Crystal, Space group, Theory, Average volume per atom [A^3/atom]
CaZnGa4, P-6m2, DFT-PBE, 20.4
Sc2Ga3N5, P3m1, DFT-r2SCAN, 11.6